Computed values

crystal	system	method	remark	result
Si_Mo substitutional defect at the (112) symmetric [1-10]-tilt grain boundary in C11b MoSi2	boundary-plane supercell of 0.82 nm² containing one antisite atom	DFT-r2SCAN	not checked against measurements	free-surface segregation energy in MoSi2, antisite at its most stable site on either fracture surface, referenced to a bulk substitutional site (negative if bound) -4.30 eV
B on the Si site at the tetragonal MoSi2(110)/Ti(0001) coincidence interface	areal solute density 1/0.71 nm⁻², commensurate 4:9 surface cells, θ = 0.1°, ε(Ti) = 2.8%, 2.5%	DFT-r2SCAN	not checked against measurements; an idealized interface, with no sites tried inside the Ti; a lower structure may exist; a lower, rearranged form isn't counted; the conductor would break within itself first	free-surface segregation energy from a substitutional site in bulk MoSi2 (negative if bound), solute on the MoSi2 fracture surface -0.34 eV